DFT results

Task: estimate the rMS-RPBEl result for a (001) surface slab of TiNiAl₂ (ca. 12 Å thick, in the ordered crystal's own setting, outermost Al sites occupied by Ag).
Answer: work function 3.97 eV

Task: estimate the r²SCAN+SOC result for the (001) surface plane of orthorhombic ScPtIn₂ in Cmcm, orthorhombic (7.6 Å thick layer).
Answer: work function 4.01 eV

Q: What does r²SCAN+D3(BJ)-ATM give for the (010) surface plane of orthorhombic BaPtZn₃ in Cmc2₁, orthorhombic (12.0 Å thick layer)?
A: The work function is 2.86 eV.

Q: What does MVS give for the (0001) surface plane of rhombohedral Ag₆Al in R3̄, rhombohedral (7.0 Å thick layer)?
A: The work function is 4.54 eV.